| Compound | Symmetry | System | Theory | a_iso(¹⁴N) [MHz] | Axial part b of the ¹⁴N hyperfine interaction (A∥ = a_iso + 2b) [MHz] | ¹⁴N quadrupole coupling constant e²qQ/h [MHz] | η | Voronoi atomic spin population ρ [electrons] | net s-electron spin within the atom's projector augmented-wave sphere [electrons] |
|---|---|---|---|---|---|---|---|---|---|
| wurtzite aluminum nitride | P6₃mc, #186 | V_N–B_Al pair, charge +2, spin 1/2, about Cs symmetry, nucleus: N with 4 Al at 1.85 to 1.92 Å, 1.85 Å from the atom with the most spin, mean of 2 alike | HSE06 hybrid DFT | 6.16 | 1.53 | 0.53 | 0.57 | 0.029 | 0.002 |